We ran GAM on Ta8VCrC8 (No. 83) (remark: doubtful: it includes the strain energy of another functional's geometry) and found that its excess enthalpy over a mechanical mixture of I4/m Ta4CrC4 and I4/m Ta4VC4 is -1.910 meV atom⁻¹.